Simulation summary

formula & symmetry & functional & calculated least direct gap [eV] \\
\hline
Mg$_{2}$SbN$_{3}$ & C2/m & HSE06 & 3.54 \\